Calculated properties

[PBE] Nb2O11Tm4 [C2/m] (remark: 4f moments left out): net magnetization = 0.00 μB per atom
[PBE] Be2Ni [I4/mmm]: net magnetization = 0.00 μB per atom
[r²SCAN+U+rVV10] NaFeCl4 [Cmc21]: net magnetization = 0.00 μB per atom
[r2SCAN] B2CoV3 [Amm2]: net magnetization = 0.02 μB per atom
[PBE+U] chromium oxyhydroxide [P2_13]: net magnetization = 0.75 μB per atom
[r²SCAN+rVV10] cesium zinc borate fluoride [R32]: net magnetization = 0.00 μB per atom
[r2SCAN] NaScSe2 [R-3m]: net magnetization = 0.00 μB per atom
[PBE] B7Ni2P11 [Imm2]: net magnetization = 0.00 μB per atom
[r²SCAN+rVV10] Ge2KPd [R-3m]: net magnetization = 0.00 μB per atom
[r2SCAN] O3RbRu [R-3]: net magnetization = 0.00 μB per atom
[r2SCAN] C2CuLiO10Sr4 [I-42m]: net magnetization = 0.00 μB per atom
[r2SCAN] Al8La3Sr [P3m1]: net magnetization = 0.00 μB per atom
[r²SCAN+rVV10] AsKLi2 [R-3m]: net magnetization = 0.00 μB per atom
[r2SCAN] CsCl-type calcium oxide: net magnetization = 0.00 μB per atom
[r2SCAN] MoRhGe [P-62m]: net magnetization = 0.11 μB per atom
[r²SCAN+D4] H2S3O4Cl8 [C2]: net magnetization = 0.00 μB per atom
[r2SCAN] Cu3HTi2Zr3 [P6_3/mcm]: net magnetization = 0.00 μB per atom
[r²SCAN+U] Be2CrF6 [P-1]: net magnetization = 0.00 μB per atom
[HSE06+D3] AgCl3Cs [I4/mmm]: net magnetization = 0.00 μB per atom
[r²SCAN+rVV10] K2SrTe2 [P-3m1]: net magnetization = 0.00 μB per atom
[r2SCAN] yttrium cobaltite [Pnma]: net magnetization = 0.00 μB per atom
[r²SCAN+rVV10] Br4Cl3Cr3Te [P3m1]: net magnetization = 0.00 μB per atom
[r2SCAN] AcCsMgPoTe2 [Cmcm]: net magnetization = 0.00 μB per atom
[PBE] CdCs2GeS4 [C2]: net magnetization = 0.00 μB per atom
[PBE] BiGdSc [I4/mmm]: net magnetization = 2.79 μB per atom
[r²SCAN+rVV10] Zr2Mn4BeN2 [I4mm]: net magnetization = 0.03 μB per atom
[r2SCAN] Pd8Zn [I4/mmm]: net magnetization = 0.00 μB per atom
[r²SCAN+rVV10] K2HfCl6 [Fm-3m]: net magnetization = 0.00 μB per atom
[r²SCAN+U+rVV10] Mn2O4Pb [P-1]: net magnetization = 0.00 μB per atom
[r2SCAN] Mn3Na5P4 [P-42m]: net magnetization = 0.33 μB per atom
[r2SCAN] F6HgK2Pd [Fm-3m]: net magnetization = 0.00 μB per atom
[r²SCAN+rVV10] AgAs4InSi2 [I-4]: net magnetization = 0.00 μB per atom